With r²SCAN+rVV10, we obtain for C₁₄H₁₉N₃O₃ (P1̄, #2) an electron mass parallel to the a-axis of 2.4 m_0.
With r²SCAN, we obtain for Sr2InRh3O8 (R3m) a mn* parallel to the (001) plane of 1.1 m_0 and an electron effective mass along c of 1.7 m_0.
With r²SCAN+U+rVV10, we obtain for CsHgVBr6 (C2) an effective electron mass in the b direction of 8.9 m_0 and an electron effective mass at 13° from the normal to the bc plane of 15 m_0.
Calculations on CsSc₃(SeO₃)₂F₆ (P3̄m1, #164) with r²SCAN yield a mn* parallel to the (001) plane of 1.4 m_0 and an electron effective mass along c of 4.7 m_0.
Calculations on RbPbCuS₂ (P2/c, #13) with r²SCAN+rVV10 yield an effective electron mass in the b direction of 0.29 m_0, an electron effective mass along c of 0.30 m_0 and an electron effective mass perpendicular to the bc plane of 2.1 m_0.
With r²SCAN, we obtain for Cs(NH₃)NH₂ (Pnma, #62) an effective electron mass in the b direction of 0.41 m_0, an electron mass parallel to the a-axis of 0.42 m_0 and an electron effective mass along c of 0.49 m_0.
Calculations on C₁₆H₁₆N₆ (P2₁/c, #14) with r²SCAN+rVV10 yield an effective electron mass in the b direction of 1.1 m_0 and an electron effective mass along c of 6.8 m_0.
With r²SCAN, we obtain for Rb2Ni3S4 (Fmmm) an electron mass parallel to the a-axis of 0.83 m_0, an electron effective mass along c of 1.7 m_0 and an effective electron mass in the b direction of 2.1 m_0.
With r²SCAN, we obtain for Ba2CuF6 (I4/mmm) a mn* parallel to the (001) plane of 3.8 m_0.
Calculations on CsRbHfCl₆ (P3̄1c, #163) with r²SCAN+rVV10 yield a mn* parallel to the (001) plane of 14 m_0 and an electron effective mass along c of 15 m_0.
With r²SCAN, we obtain for Na6CuCl8 (I4/mmm) a mn* parallel to the (001) plane of 9.2 m_0.
Calculations on Cs₃InS₃ (C2/m, #12) with r²SCAN+rVV10 yield an electron effective mass along an axis tilted 14 degrees from [101] of 0.32 m_0, an effective electron mass in the b direction of 0.34 m_0 and an electron effective mass along an axis tilted 7 degrees from [101̄] of 0.48 m_0.
With r²SCAN, we obtain for AgTeO4 (C2/c) an electron mass parallel to the a-axis of 0.84 m_0, an effective electron mass in the b direction of 3.0 m_0 and an effective mass of electrons along the ab-plane normal of 3.3 m_0.
Calculations on SrPb₂GeTe₄ (P2/m, #10) with r²SCAN+rVV10 yield an electron effective mass along an axis tilted 2 degrees from [101] of 0.12 m_0, an effective electron mass in the b direction of 0.22 m_0 and an electron effective mass along an axis tilted 2 degrees from [101̄] of 0.25 m_0.
Calculations on Cs₂Cu₃F₈ (C2/m, #12) with r²SCAN yield an electron mass parallel to the a-axis of 43 m_0.
Calculations on BaLa7Mg5Nb3O24 (Cm) with r²SCAN yield an effective electron mass in the b direction of 1.1 m_0 and an effective mass of electrons at an angle of 17° to the crystallographic c axis of 37 m_0.
Calculations on C₁₈H₁₅Cl₃PSb (P1̄, #2) with r²SCAN+rVV10 yield an electron effective mass at 22° from the normal to the ac plane of 3.1 m_0, an electron effective mass at 23° from the normal to the bc plane of 5.2 m_0 and an electron effective mass along an axis tilted 19 degrees from [111̄] of 6.4 m_0.
With r²SCAN, we obtain for ZnAlON (Pca2₁, #29) an effective electron mass in the b direction of 0.30 m_0, an electron mass parallel to the a-axis of 0.32 m_0 and an electron effective mass along c of 0.33 m_0.
Calculations on KMg₃Pd(AsO₄)₃ (C2/c, #15) with r²SCAN yield a me* at 7° from a of 9.9 m_0, an effective electron mass in the b direction of 11 m_0 and an electron effective mass at 7° from the normal to the ab plane of 29 m_0.
With r²SCAN, we obtain for SrSb₂B₄O₁₂ (C2/c, #15) an effective electron mass in the b direction of 0.59 m_0, an effective mass of electrons at an angle of 15° to the crystallographic c axis of 0.60 m_0 and an electron effective mass at 15° from the normal to the bc plane of 0.83 m_0.
Calculations on LaSnF₇ (P2₁/c, #14) with r²SCAN yield an electron effective mass at 4° from the normal to the ab plane of 0.83 m_0, an effective electron mass in the b direction of 1.1 m_0 and a me* at 4° from a of 1.1 m_0.
Calculations on Bi₆Zn₃Fe₄O₂₄ (P1̄, #2) with r²SCAN+U yield an electron effective mass at 19° from the normal to the ab plane of 0.30 m_0 and an electron effective mass perpendicular to that direction of 0.32 m_0.
With r²SCAN, we obtain for Mn2GaCr3Se8 (R-3m) a mn* parallel to the (001) plane of 0.29 m_0 and an electron effective mass along c of 0.35 m_0.
Calculations on Ba₂CrO₄ (P2₁/c, #14) with r²SCAN+U yield an effective electron mass in the b direction of 1.3 m_0, an electron effective mass at 29° from the normal to the ab plane of 1.4 m_0 and a me* at 29° from a of 2.0 m_0.
Calculations on GeSeS (Pmm2, #25) with r²SCAN+rVV10 yield an electron mass parallel to the a-axis of 0.20 m_0, an electron effective mass along c of 0.33 m_0 and an effective electron mass in the b direction of 0.42 m_0.
With r²SCAN+rVV10, we obtain for C20H20CoN6O10 (P-1) an electron effective mass at 17° from the normal to the bc plane of 4.1 m_0 and an effective mass of electrons at an angle of 17° to the crystallographic b axis of 12 m_0.
Calculations on PdSn(BO₃)₂ (P1̄, #2) with r²SCAN yield an electron effective mass along an axis tilted 11 degrees from [111] of 1.5 m_0, an electron effective mass along an axis tilted 17 degrees from [011̄] of 2.1 m_0 and an electron effective mass along an axis tilted 27 degrees from [11̄0] of 8.9 m_0.
With r²SCAN+rVV10, we obtain for Tl₂USnTe₄ (P2/m, #10) an effective electron mass in the b direction of 2.8 m_0 and an electron effective mass along an axis tilted 2 degrees from [101̄] of 6.9 m_0.
With r²SCAN+U, we obtain for La₂NiSnO₆ (R3̄, #148) a mn* parallel to the (001) plane of 2.5 m_0 and an electron effective mass along c of 2.4 m_0.
With r²SCAN, we obtain for La₃SbN₂ (Pmmn, #59) an electron mass parallel to the a-axis of 0.12 m_0, an electron effective mass along c of 0.24 m_0 and an effective electron mass in the b direction of 1.1 m_0.
With r²SCAN+rVV10, we obtain for TlPb₂InBr₆ (R3, #146) a mn* parallel to the (001) plane of 0.91 m_0 and an electron effective mass along c of 2.7 m_0.
With r²SCAN, we obtain for CaMg₃₀NbO₃₂ (P4/mmm, #123) a mn* parallel to the (001) plane of 0.37 m_0 and an electron effective mass along c of 0.38 m_0.